gas-phase reaction Ru(EtCp)(dmpd) + Si(OH)4 → Ru(OSi(OH)3)(dmpd) + EtCpH, second reactant: a molecular model of a silanol, in a model with no Si-H; surface modeled: silica; EtCpH: 1-ethylcyclopentadiene, dmpd: 2,4-dimethylpentadienyl
functional: transition-state theory with Eckart tunneling on PBE0-D3(BJ)//ωB97X-D3(BJ)
remark: not checked against measurements; part of the path wasn't followed, so the barrier may be higher
log₁₀[k$_∞$(100 °C)/(cm³ molec⁻¹ s⁻¹)]: -35.6
log₁₀[k$_∞$(200 °C)/(cm³ molec⁻¹ s⁻¹)]: -31.3
log₁₀[k$_∞$(300 °C)/(cm³ molec⁻¹ s⁻¹)]: -28.6
log₁₀[k$_∞$(400 °C)/(cm³ molec⁻¹ s⁻¹)]: -26.7

gas-phase reaction of IrCl(CO)$_3$ with SiH$_4$ giving the oxidative-addition product IrH(SiH$_3$)Cl(CO)$_3$
functional: transition-state theory with Eckart tunneling on PBE0-D3(BJ)//ωB97X-D3(BJ)
remark: the same calculation in ωB97M-V missed its lab check on rates; may be far slower at low pressure
log₁₀[k$_∞$(100 °C)/(cm³ molec⁻¹ s⁻¹)]: -14.3
log₁₀[k$_∞$(200 °C)/(cm³ molec⁻¹ s⁻¹)]: -14.0
log₁₀[k$_∞$(300 °C)/(cm³ molec⁻¹ s⁻¹)]: -13.8
log₁₀[k$_∞$(400 °C)/(cm³ molec⁻¹ s⁻¹)]: -13.6

gas-phase silylation reaction ZrCl$_4$ + Si$_2$H$_6$ → Zr(SiH$_3$)Cl$_3$ + SiH$_3$Cl
functional: transition-state theory with Eckart tunneling on r²SCAN-D4//ωB97X-D3(BJ)
remark: not checked against measurements
log₁₀[k$_∞$(100 °C)/(cm³ molec⁻¹ s⁻¹)]: -35.3
log₁₀[k$_∞$(200 °C)/(cm³ molec⁻¹ s⁻¹)]: -30.9
log₁₀[k$_∞$(300 °C)/(cm³ molec⁻¹ s⁻¹)]: -27.9
log₁₀[k$_∞$(400 °C)/(cm³ molec⁻¹ s⁻¹)]: -25.8

gas-phase reaction SiCl(CH3)3 + Si(OH)(CH3)(OSiH3)2 → Si(CH3)(OSiH3)2(OSi(CH3)3) + HCl, second reactant: a molecular model of a silanol beside a methyl; surface modeled: a low-k organosilicate
functional: transition-state theory with Eckart tunneling on PW6B95-D3(BJ)//ωB97X-D3(BJ)
remark: not checked against measurements
log₁₀[k$_∞$(100 °C)/(cm³ molec⁻¹ s⁻¹)]: -30.2
log₁₀[k$_∞$(200 °C)/(cm³ molec⁻¹ s⁻¹)]: -27.3
log₁₀[k$_∞$(300 °C)/(cm³ molec⁻¹ s⁻¹)]: -25.5
log₁₀[k$_∞$(400 °C)/(cm³ molec⁻¹ s⁻¹)]: -24.2

the gas-phase reaction MoOF4 + SiH(OSiH3)3 → MoH(OSi(OSiH3)3)F4, second reactant: a molecular model of a hydride; surface modeled: silica
functional: transition-state theory with Eckart tunneling on PW6B95-D3(BJ)//ωB97X-D3(BJ)
remark: not checked against measurements
log₁₀[k$_∞$(100 °C)/(cm³ molec⁻¹ s⁻¹)]: -31.5
log₁₀[k$_∞$(200 °C)/(cm³ molec⁻¹ s⁻¹)]: -28.1
log₁₀[k$_∞$(300 °C)/(cm³ molec⁻¹ s⁻¹)]: -25.8
log₁₀[k$_∞$(400 °C)/(cm³ molec⁻¹ s⁻¹)]: -24.2

SiCl(CH$_3$)$_3$ + Si$_2$H$_6$ → SiHCl(CH$_3$)$_2$ + CH$_3$SiH$_2$SiH$_3$ (gas-phase ligand exchange)
functional: transition-state theory with Eckart tunneling on ωB97M-V//ωB97X-D3(BJ)
remark: not checked against measurements
log₁₀[k$_∞$(100 °C)/(cm³ molec⁻¹ s⁻¹)]: -54.2
log₁₀[k$_∞$(200 °C)/(cm³ molec⁻¹ s⁻¹)]: -45.9
log₁₀[k$_∞$(300 °C)/(cm³ molec⁻¹ s⁻¹)]: -40.5
log₁₀[k$_∞$(400 °C)/(cm³ molec⁻¹ s⁻¹)]: -36.7

gas-phase oxidative addition Ru(PhEt) + H2O → RuH(PhEt)(OH), PhEt: ethylbenzene
functional: transition-state theory with Eckart tunneling on PW6B95-D3(BJ)//ωB97X-D3(BJ) (ωB97X-V for some structures)
remark: the same calculation in ωB97M-V missed its lab check on rates; needs a change of spin, so may be far slower; may be far slower at low pressure
base-10 logarithm of the bimolecular rate constant in cm³ molecule⁻¹ s⁻¹ for the singlet path at 100 °C in the high-pressure limit: -17.5
base-10 logarithm of the bimolecular rate constant in cm³ molecule⁻¹ s⁻¹ for the singlet path at 200 °C in the high-pressure limit: -16.8
base-10 logarithm of the bimolecular rate constant in cm³ molecule⁻¹ s⁻¹ for the singlet path at 300 °C in the high-pressure limit: -16.3
base-10 logarithm of the bimolecular rate constant in cm³ molecule⁻¹ s⁻¹ for the singlet path at 400 °C in the high-pressure limit: -15.9

gas-phase reaction CH3CH2OH + SiH(NH2)3 → H2 + Si(NH2)3(OCH2CH3), second reactant: a molecular model of a hydride on nitride; surface modeled: silicon nitride
functional: transition-state theory with Eckart tunneling on CCSD(T)//ωB97X-D3(BJ)
remark: not checked against measurements
log₁₀[k$_∞$(100 °C)/(cm³ molec⁻¹ s⁻¹)]: -30.5
log₁₀[k$_∞$(200 °C)/(cm³ molec⁻¹ s⁻¹)]: -27.3
log₁₀[k$_∞$(300 °C)/(cm³ molec⁻¹ s⁻¹)]: -25.2
log₁₀[k$_∞$(400 °C)/(cm³ molec⁻¹ s⁻¹)]: -23.7

gas-phase abstraction Sc(MeCp)3 + H → Sc(cyclo[C(CH2)CHCHCHCH])(MeCp)2 + H2
functional: transition-state theory with Eckart tunneling on r²SCAN-D4//ωB97X-D3(BJ)
remark: not checked against measurements
log₁₀[k$_∞$(100 °C)/(cm³ molec⁻¹ s⁻¹)]: -10.2
log₁₀[k$_∞$(200 °C)/(cm³ molec⁻¹ s⁻¹)]: -10.4
log₁₀[k$_∞$(300 °C)/(cm³ molec⁻¹ s⁻¹)]: -10.4
log₁₀[k$_∞$(400 °C)/(cm³ molec⁻¹ s⁻¹)]: -10.4

Al(C$_2$H$_5$)$_3$ + Si$_2$H$_6$ → AlH(C$_2$H$_5$)$_2$ + CH$_3$CH$_2$SiH$_2$SiH$_3$ (gas-phase ligand exchange)
functional: transition-state theory with Eckart tunneling on r²SCAN-D4//ωB97X-D3(BJ)
remark: not checked against measurements
log₁₀[k$_∞$(100 °C)/(cm³ molec⁻¹ s⁻¹)]: -25.8
log₁₀[k$_∞$(200 °C)/(cm³ molec⁻¹ s⁻¹)]: -23.6
log₁₀[k$_∞$(300 °C)/(cm³ molec⁻¹ s⁻¹)]: -22.1
log₁₀[k$_∞$(400 °C)/(cm³ molec⁻¹ s⁻¹)]: -21.0

the gas-phase reaction Hf(CH3O)(MeCp)2(CH3) + Si(OH)(NH2)3 → Hf(OSi(NH2)3)(CH3O)(MeCp)2 + CH4, second reactant: a molecular model of a silanol on nitride; surface modeled: silicon nitride
functional: transition-state theory with Eckart tunneling on PBE0-D3(BJ)//ωB97X-D3(BJ)
remark: not checked against measurements
log₁₀[k$_∞$(100 °C)/(cm³ molec⁻¹ s⁻¹)]: -21.0
log₁₀[k$_∞$(200 °C)/(cm³ molec⁻¹ s⁻¹)]: -20.3
log₁₀[k$_∞$(300 °C)/(cm³ molec⁻¹ s⁻¹)]: -19.9
log₁₀[k$_∞$(400 °C)/(cm³ molec⁻¹ s⁻¹)]: -19.5

the gas-phase ligand exchange Si(CH3)3(N(CH3)2) + SiH2Cl2 → SiCl(CH3)2(N(CH3)2) + SiH2ClCH3
functional: transition-state theory with Eckart tunneling on PBE0-D3(BJ)//ωB97X-D3(BJ)
remark: not checked against measurements
log₁₀[k$_∞$(100 °C)/(cm³ molec⁻¹ s⁻¹)]: -41.2
log₁₀[k$_∞$(200 °C)/(cm³ molec⁻¹ s⁻¹)]: -35.8
log₁₀[k$_∞$(300 °C)/(cm³ molec⁻¹ s⁻¹)]: -32.3
log₁₀[k$_∞$(400 °C)/(cm³ molec⁻¹ s⁻¹)]: -29.8

gas-phase silylation Ir(EtCp)(chd) + SiH4 → Ir(SiH3)(chd) + EtCpH, EtCpH: 1-ethylcyclopentadiene, chd: 1,3-cyclohexadiene
functional: transition-state theory with Eckart tunneling on PW6B95-D3(BJ)//ωB97X-D3(BJ)
remark: not checked against measurements; in ωB97M-V at 300 °C it's limited by the products' separation, so only an upper bound; part of the path wasn't followed, so the barrier may be higher
log₁₀[k$_∞$(100 °C)/(cm³ molec⁻¹ s⁻¹)]: -35.7
log₁₀[k$_∞$(200 °C)/(cm³ molec⁻¹ s⁻¹)]: -29.4
log₁₀[k$_∞$(300 °C)/(cm³ molec⁻¹ s⁻¹)]: -25.4
log₁₀[k$_∞$(400 °C)/(cm³ molec⁻¹ s⁻¹)]: -22.7

gas-phase ligand exchange between TiI4 and Al(C2H5)3 to form Ti(C2H5)I3 and Al(C2H5)2I
functional: transition-state theory with Eckart tunneling on PBE0-D3(BJ)//ωB97X-D3(BJ)
remark: not checked against measurements; overstated, as the saddle lies below the reactants
log₁₀[k$_∞$(100 °C)/(cm³ molec⁻¹ s⁻¹)]: -14.5
log₁₀[k$_∞$(200 °C)/(cm³ molec⁻¹ s⁻¹)]: -14.7
log₁₀[k$_∞$(300 °C)/(cm³ molec⁻¹ s⁻¹)]: -14.9
log₁₀[k$_∞$(400 °C)/(cm³ molec⁻¹ s⁻¹)]: -14.9

the gas-phase reaction Si(CH3)2(N(CH3)2)2 + Si(OH)2(OSiH3)2 → Si(CH3)2(N(CH3)2)(OSi(OH)(OSiH3)2) + HN(CH3)2, second reactant: a molecular model of a geminal silanol; surface modeled: silica
functional: transition-state theory with Eckart tunneling on r²SCAN-D4//ωB97X-D3(BJ)
remark: not checked against measurements; part of the path wasn't followed, so the barrier may be higher
log₁₀[k$_∞$(100 °C)/(cm³ molec⁻¹ s⁻¹)]: -21.7
log₁₀[k$_∞$(200 °C)/(cm³ molec⁻¹ s⁻¹)]: -20.9
log₁₀[k$_∞$(300 °C)/(cm³ molec⁻¹ s⁻¹)]: -20.4
log₁₀[k$_∞$(400 °C)/(cm³ molec⁻¹ s⁻¹)]: -20.0

gas-phase reaction Hf(CH3)2Cp2 + cyclo[CH2SiH2CH2SiH2] → Hf(CH2SiH2CH2SiH2(cyclo[CHCHCHCHCH]))(CH3)2Cp, second reactant: a molecular model of a carbosilane ring of two Si; surface modeled: a low-k organosilicate
functional: transition-state theory with Eckart tunneling on PW6B95-D3(BJ)//ωB97X-D3(BJ)
remark: not checked against measurements; another of the model's groups binds in the highest saddle, which may lie too low; part of the path wasn't followed, so the barrier may be higher
log₁₀[k$_∞$(100 °C)/(cm³ molec⁻¹ s⁻¹)]: -43.4
log₁₀[k$_∞$(200 °C)/(cm³ molec⁻¹ s⁻¹)]: -37.7
log₁₀[k$_∞$(300 °C)/(cm³ molec⁻¹ s⁻¹)]: -33.9
log₁₀[k$_∞$(400 °C)/(cm³ molec⁻¹ s⁻¹)]: -31.2